Calculated properties

Compound  Space group  Case  Functional  Result  lab value
β-pyrochlore CsOs$_{2}$O$_{6}$  -  pressure: 12 GPa  rev-vdW-DF2  average volume per atom 13.6 Å^3/atom  -
cubic Ta  #229  pressure: 20 GPa  revPBE  density of states within about 0.2 eV of the Fermi energy 1.212 states/eV per atom; Fermi velocity averaged over the Fermi surface 6.608 10⁵ m/s; direction-averaged Drude plasma frequency 9.617 eV; direction-averaged resistivity scaling figure of merit (ρ$_{0λ}$) 3.954 10⁻¹⁶ Ω m²  Ta (Im-3m) at ambient pressure: plasma energy = 6.2 eV
cubic BAs  #216  shear strain of +3.38% between the [110] and [001] directions  PBEsol  m$_{e}$* 0.30 m_e  -
LiNbO3-type ZnSnO$_{3}$  #161  +1% axial strain in the [11$\bar{2}$0] direction  rigid-ion Morse (force field)  average volume per atom 11.1 Å^3/atom  -